Computed values

At the r2SCAN+rVV10 level, the reaction Si-O + HBr → Si-Br + H-O of one molecule with one Si-O bond in porous OSG (SiCOH) network of composition Si$_{27}$C$_{18}$O$_{45}$H$_{54}$ with three Si atoms for every two methyl groups (for one representative 1.62 Å Si–O bond, attacked Si coordinated by 3 O and 1 C, leaving O by 2 Si, Si–O–Si angle 141°) (remark: not checked against measurements; the glass is a bond-switching model) shows an E(pre-reaction complex) − E(empty glass) − E(free molecule) of -0.34 eV. At the PBE0-D3(BJ) on r2SCAN+rVV10 geometries level, the reaction Si-CH3 + HBr → Si-Br + CH4 of one molecule with one Si-CH3 bond in a-SiCN:H with 39 at.% H (modeled as Si$_{36}$N$_{22}$C$_{28}$H$_{54}$) (a single 1.88 Å bond, picked for its low TS energy, between the attacked Si (bound to 1 N, 3 C) and the leaving C (bound to 3 H, 1 Si, angles to the bond 106°, 112°, 116°)) (remark: not checked against measurements; the glass is a bond-switching model) shows an E(pre-reaction complex) − E(empty glass) − E(free molecule) of -0.02 eV. At the r2SCAN+rVV10 level, the reaction Si-N + H2 → Si-H + H-N of one molecule with one Si-N bond in amorphous SiBCN with 8 at.% H (Si$_{28}$B$_{24}$N$_{54}$C$_{8}$H$_{10}$ model) (for one 1.75 Å bond chosen as representative, with 4 N around the Si under attack and 1 B plus 2 Si around the leaving N, at 109° and 129° to the bond) (remark: not checked against measurements; the glass is a bond-switching model; this glass's gap and easiest reactions may be those of defects) shows an E(pre-reaction complex) − E(empty glass) − E(free molecule) of 0.34 eV. According to rev-vdW-DF2 on r2SCAN+rVV10 geometries, the reaction Si-Si + HF → Si-F + H-Si of one molecule with one Si-Si bond in amorphous SiOₓ with x = 1.75 (modelled as Si40O70) (at one 2.32 Å bond picked as typical, with the attacked Si bonded to 3 O and 1 Si, and the leaving Si to 3 O and 1 Si at angles of 104°, 114° and 115° to the bond) (remark: not checked against measurements; the glass is a bond-switching model) has an E(pre-reaction complex) − E(empty glass) − E(free molecule) of -0.45 eV. According to r2SCAN+rVV10, the reaction Si-C + NH3 → Si-NH2 + H-C of one molecule with one Si-C bond in hybrid organosilica glass (SiCOH) with CH$_{2}$ substituted for one in four bridging oxygens (simulation cell Si$_{32}$C$_{16}$O$_{48}$H$_{32}$) (site selected as typical, Si–C distance 1.87 Å, first shell of 2 O and 2 C for the attacked Si, 2 H and 2 Si for the leaving C, Si–C–neighbor angles 109°, 110°, 111°) (remark: not checked against measurements; the glass is a bond-switching model) has an E(pre-reaction complex) − E(empty glass) − E(free molecule) of -0.42 eV. At the PBE0-D3(BJ) on r2SCAN+rVV10 geometries level, the reaction Hf-O + HF → Hf-F + H-O of one molecule with one Hf-O bond in Hf$_{2}$Si$_{2}$O$_{5}$N$_{2}$ with an amorphous structure (at one 1.89 Å bond picked as typical, with the attacked Hf bonded to 3 O and 2 N, and the leaving O to 1 Si and 1 Hf at an angle of 157° to the bond) (remark: not checked against measurements; a learned potential made the glass; the search is unsure in glasses with a metal) shows an E(pre-reaction complex) − E(empty glass) − E(free molecule) of -0.48 eV. According to r2SCAN+rVV10, the reaction Si-F + HF → Si-F + HF of one molecule with one Si-F bond in FSG (SiOF) with 7 at.% F (modeled as Si$_{36}$F$_{8}$O$_{68}$) (one typical 1.58 Å bond, first coordination shell of the target Si: 1 × F at 1.58 Å and 3 × O at 1.60, 1.61, 1.61 Å, leaving F 1-fold coordinated by Si) (remark: not checked against measurements; the glass is a bond-switching model) has an E(pre-reaction complex) − E(empty glass) − E(free molecule) of -0.43 eV. At the r2SCAN on r2SCAN+rVV10 geometries level, the reaction Si-O + NH3 → Si-NH2 + H-O of one molecule with one Si-O bond in amorphous carbon-doped silicon oxide (SiCOH) with a methyl/Si molar ratio of unity (represented by Si$_{22}$C$_{22}$O$_{33}$H$_{66}$) (for cleavage of one 1.65 Å bond chosen for its low transition- and final-state energies, with attack on Si bound to 3 O and 1 C, the leaving O bridging 2 Si at 128°) (remark: not checked against measurements; the glass is a bond-switching model) shows an E(pre-reaction complex) − E(empty glass) − E(free molecule) of -0.04 eV. According to PBE0-D3(BJ) on r2SCAN+rVV10 geometries, the reaction Si-N + NH3 → Si-NH2 + H-N of one molecule with one Si-N bond in Si$_{4}$O$_{5}$N$_{2}$ with an amorphous structure (one representative scissile bond of 1.76 Å making angles of 111° and 119° at N, first shells: 3 O and 1 N around the attacked Si, 3 Si around the leaving N) (remark: not checked against measurements; a learned potential made the glass) has an E(pre-reaction complex) − E(empty glass) − E(free molecule) of -0.04 eV. At the rev-vdW-DF2 on r2SCAN+rVV10 geometries level, the reaction Al-O + HF → Al-F + H-O of one molecule with one Al-O bond in Al$_{2}$O$_{3}$ with an amorphous structure (local geometry of one bond selected for a low transition state: length 1.88 Å, Al–O–Al angles involving it 94° and 131°, 5 O nearest neighbours at the attacked Al, 3 Al at the leaving O) (remark: not checked against measurements; a learned potential made the glass; other bonds change too; the search is unsure in glasses with a metal) shows an E(pre-reaction complex) − E(empty glass) − E(free molecule) of -0.47 eV. At the PBE0-D3(BJ) on r2SCAN+rVV10 geometries level, the reaction Ge-O + HF → Ge-F + H-O of one molecule with one Ge-O bond in GeO$_{2}$ with an amorphous structure (one typical bond, r = 1.75 Å, θ(Ge–O–Ge) = 132°, nearest neighbors of attacked Ge: 4 O, of leaving O: 2 Ge) (remark: not checked against measurements; a learned potential made the glass) shows an E(pre-reaction complex) − E(empty glass) − E(free molecule) of -0.33 eV. According to rev-vdW-DF2 on r2SCAN+rVV10 geometries, the reaction Hf-O + H2 → Hf-H + H-O of one molecule with one Hf-O bond in HfSiO$_{4}$ with an amorphous structure (local geometry of one site picked for low-energy transition and final states: 1.94 Å bond from the attacked Hf (7 O ligands) to the leaving O (bound to 2 Hf, 122° apart)) (remark: not checked against measurements; a learned potential made the glass; other bonds change too; the search is unsure in glasses with a metal) has an E(pre-reaction complex) − E(empty glass) − E(free molecule) of 0.41 eV. According to PBE0-D3(BJ) on r2SCAN+rVV10 geometries, the reaction Si-CH3 + NH3 → Si-NH2 + CH4 of one molecule with one Si-CH3 bond in amorphous hydrogenated silicon carbide (a-SiC:H) containing 42 at.% hydrogen (Si$_{40}$C$_{44}$H$_{60}$ model) (a single bond of length 1.85 Å selected for low TS energy, target Si bound to 4 C, departing C bound to 3 H plus 1 Si at 105°, 111° and 116° from the bond) (remark: not checked against measurements; the glass is a bond-switching model) has an E(pre-reaction complex) − E(empty glass) − E(free molecule) of -0.23 eV. According to r2SCAN on r2SCAN+rVV10 geometries, the reaction Si-O + NH3 → Si-NH2 + H-O of one molecule with one Si-O bond in Si$_{2}$N$_{2}$O with an amorphous structure (at one Si–O–Si linkage of 122°, 1.63 Å breaking bond selected for a low-energy saddle point, target Si bonded to 3 O and 1 N, leaving O to 2 Si) (remark: not checked against measurements; a learned potential made the glass) has an E(pre-reaction complex) − E(empty glass) − E(free molecule) of -0.71 eV. At the rev-vdW-DF2 on r2SCAN+rVV10 geometries level, the reaction Si-C + NH3 → Si-NH2 + H-C of one molecule with one Si-C bond in hydrogen-free silicon oxycarbide glass with 9 atomic percent carbon (simulated as Si$_{42}$C$_{10}$O$_{64}$) (r(Si–C) = 2.05 Å, one bond selected for low E$_{TS}$, attacked Si CN = 2 (O) + 2 (C), leaving C CN = 4 (Si), θ(Si–C–Si) = 100°/101°/113° to this bond) (remark: not checked against measurements; the glass is a bond-switching model) shows an E(pre-reaction complex) − E(empty glass) − E(free molecule) of -0.70 eV. According to r2SCAN on r2SCAN+rVV10 geometries, the reaction Si-O + H2S → Si-SH + H-O of one molecule with one Si-O bond in SiO$_{2}$ with an amorphous structure (one typical bond, r = 1.62 Å, θ(Si–O–Si) = 128°, nearest neighbors of attacked Si: 4 O, of leaving O: 2 Si) (remark: not checked against measurements; a learned potential made the glass) has an E(pre-reaction complex) − E(empty glass) − E(free molecule) of 0.83 eV. According to r2SCAN+rVV10, the reaction Ti-O + H2 → Ti-H + H-O of one molecule with one Ti-O bond in amorphous TiO2 (at one 1.82 Å bond picked for a low product, with the attacked Ti bonded to 5 O, and the leaving O to 2 Ti at an angle of 146° to the bond) (remark: not checked against measurements; a learned potential made the glass; other bonds change too; the search is unsure in glasses with a metal) has an E(pre-reaction complex) − E(empty glass) − E(free molecule) of 0.69 eV. At the r2SCAN+rVV10 level, the reaction Si-H + H2 → Si-H + H2 of one molecule with one Si-H bond in hydrogenated amorphous silicon, with 10% H (modelled as H12Si108) (at one 1.5 Å bond picked as typical, with the attacked Si bonded to H at 1.50, Si at 2.38, Si at 2.39 and Si at 2.41 Å, and the leaving H to 1 Si) (remark: not checked against measurements; a learned potential made the glass; some cells of the glass have a lower form) shows an E(pre-reaction complex) − E(empty glass) − E(free molecule) of 0.13 eV. At the r2SCAN+rVV10 level, the reaction Ge-S + H2O → Ge-OH + H-S of one molecule with one Ge-S bond in amorphous GeS2 (at one 2.14 Å bond picked for a low transition state and for a low product, with the attacked Ge bonded to 3 S, and the leaving S to 2 Ge at an angle of 100° to the bond) (remark: not checked against measurements; a learned potential made the glass) shows an E(pre-reaction complex) − E(empty glass) − E(free molecule) of -1.43 eV. At the r2SCAN on r2SCAN+rVV10 geometries level, the reaction Si-N + NH3 → Si-NH2 + H-N of one molecule with one Si-N bond in amorphous SiOCN with 11 at.% H (Si$_{40}$O$_{40}$N$_{18}$C$_{10}$H$_{14}$ model) (at one 1.75 Å bond picked for a low transition state and for a low product, with the attacked Si bonded to 2 O and 2 N, and the leaving N to 3 Si at angles of 125° and 126° to the bond) (remark: not checked against measurements; the glass is a bond-switching model) shows an E(pre-reaction complex) − E(empty glass) − E(free molecule) of -0.44 eV. According to r2SCAN on r2SCAN+rVV10 geometries, the reaction Si-O + H2O → Si-OH + H-O of one molecule with one Si-O bond in borophosphosilicate glass with a 3:2:14 molar ratio of boron to phosphorus to silicon (model composition Si$_{28}$B$_{6}$P$_{4}$O$_{75}$) (one typical bond, r = 1.62 Å, θ(Si–O–Si) = 143°, nearest neighbors of attacked Si: 4 O, of leaving O: 2 Si) (remark: not checked against measurements; the glass is a bond-switching model) has an E(pre-reaction complex) − E(empty glass) − E(free molecule) of -0.14 eV. According to rev-vdW-DF2 on r2SCAN+rVV10 geometries, the reaction Si-O + HBr → Si-Br + H-O of one molecule with one Si-O bond in phosphosilicate glass (P/Si molar ratio 0.125, simulated as Si$_{32}$P$_{4}$O$_{74}$) (one typical bond, r = 1.61 Å, θ(Si–O–Si) = 162°, nearest neighbors of attacked Si: 4 O, of leaving O: 2 Si) (remark: not checked against measurements; the glass is a bond-switching model) has an E(pre-reaction complex) − E(empty glass) − E(free molecule) of -0.31 eV. According to r2SCAN on r2SCAN+rVV10 geometries, the reaction Si-N + H2S → Si-SH + H-N of one molecule with one Si-N bond in Si$_{44}$N$_{62}$H$_{26}$ model of a-SiN:H with 20% hydrogen content (at one 1.79 Å bond picked for a low transition state, for a low product and as typical, with the attacked Si bonded to 1 H and 3 N, and the leaving N to 1 H and 2 Si at angles of 109° and 136° to the bond) (remark: not checked against measurements; the glass is a bond-switching model; includes a lasting rearrangement of the glass) has an E(pre-reaction complex) − E(empty glass) − E(free molecule) of 0.37 eV.